| formula | case | method | remark | principal value of A(⁵⁵Mn) with the smallest absolute value [MHz] | ⁵⁵Mn principal hyperfine coupling constant of intermediate magnitude [MHz] | ⁵⁵Mn hyperfine matrix eigenvalue with the largest absolute value [MHz] | core-polarization contribution to the ⁵⁵Mn isotropic hyperfine constant [MHz] |
|---|---|---|---|---|---|---|---|
| hexagonal GaN | manganese replacing gallium neighboring lithium at an interstitial site, charge +1, spin 2, about C1 symmetry, nucleus: Mn with 4 N at 1.91 to 2.13 Å and 1 Li at 2.35 Å, part of the defect and with the most spin | HSE06 | transition-metal guests' couplings missed their lab check; the orbital term is left out, and may be large | -43.4 | -87.4 | -120 | -234 |